compound, symmetry, system, theory, result
Cd3ZnSe4, #215, "neutral antisite Zn on the Cd sublattice (Zn_Cd), 32-site supercell, all Δμ = 0 relative to the elemental phases", DFT-LDA, formation energy -0.06 eV
(010)-oriented orthorhombic BeSiN2 surface, #33, film 8.6 angstroms in thickness, r²SCAN, theoretical minimum direct energy gap 3.952 eV
Mg3IrZn8, #156, "Ag on the Mg site (Ag_Mg) (next to 4 Mg and 12 Zn), 1 of 9 replaced", GGA-PBEsol, density of states N(E) averaged over approximately EF ± 0.4 eV 0.241 states/eV per atom
(101)-oriented Mg5Zr4 surface, #139, film 7.6 angstroms in thickness, HSE, density of states N(E) averaged over approximately EF ± 0.2 eV 0.789 states/eV per atom